| Formula | Space group | System | Method | Remark | Result |
|---|---|---|---|---|---|
| Zr3TiC2Sn2 | P3m1, no. 156 | - | DFT-HSE06 | - | electronic DOS in a window of about ±0.2 eV centered on the Fermi energy 0.323 states/eV per atom |
| YRu2Li3 | P6/mmm, no. 191 | - | PBEsol+SOC | - | electronic DOS in a window of about ±0.2 eV centered on the Fermi energy 0.773 states/eV per atom; highest spin moment of any atom 0.343 μB; maximum on-site orbital magnetic moment (absolute value) 0.008 μB |
| Pt6InSb | P4/mmm, no. 123 | fixed Ni6InSb cell | DFT-r2SCAN | - | electronic DOS in a window of about ±0.2 eV centered on the Fermi energy 0.252 states/eV per atom |
| LaAu2GeSb | P4/nmm, no. 129 | fixed LaPd2GeSb cell | DFT-HSE06 | - | electronic DOS in a window of about ±0.2 eV centered on the Fermi energy 0.195 states/eV per atom |
| A15 vanadium-gallium | - | alternating spin-up and spin-down (111) planes | DFT (LDA) | - | electronic DOS in a window of about ±0.2 eV centered on the Fermi energy 1.850 states/eV per atom |
| MnFe6Ge | P-6m2 | +3.6% uniaxial strain along [11-20] | DFT-HSE06 | doubtful: the cells may differ in a second way, such as a distortion that only some of them made, so their differences needn't come from the stated change | electronic DOS in a window of about ±0.2 eV centered on the Fermi energy 0.299 states/eV per atom |
| Sc2Cu2In | P4/mbm, no. 127 | - | TM | doubtful: the cell isn't fully relaxed | electronic DOS in a window of about ±0.2 eV centered on the Fermi energy 0.673 states/eV per atom |
| CdSn4S2Te3 | I4/mmm | on the lattice of PbSn4S2Te3 | HSEsol | - | electronic DOS in a window of about ±0.2 eV centered on the Fermi energy 0.183 states/eV per atom |
| Cr2NbWN4 | P3m1, no. 156 | under biaxial strain of +0.8% in the (0001) plane | MN15-L | - | electronic DOS in a window of about ±0.2 eV centered on the Fermi energy 0.363 states/eV per atom |
| MoOs3 | Pmmn, no. 59 | fixed CrOs3 cell | r2SCAN+rVV10 | - | electronic DOS in a window of about ±0.2 eV centered on the Fermi energy 0.689 states/eV per atom |
| Pu2Pt2In | P4/mbm, no. 127 | - | DFT-HSE06 | not the ground state | electronic DOS in a window of about ±0.2 eV centered on the Fermi energy 0.498 states/eV per atom; spin polarisation of the electronic states near the Fermi level 6.06 %; highest spin moment of any atom 4.777 μB |
| TaV3Pd4 | Pmm2, no. 25 | - | rSCAN | - | electronic DOS in a window of about ±0.2 eV centered on the Fermi energy 0.819 states/eV per atom |